DFT results

Q: What does PBEsol give for a random distribution of W on the Ta sublattice of Ta [#229] (concentration of 25.0 per 100 host sites)?
A: The typical W–W NN distance is 2.75 Å, the typical nearest-neighbor distance from W to Ta is 2.76 Å and the typical Ta–Ta NN distance is 2.79 Å.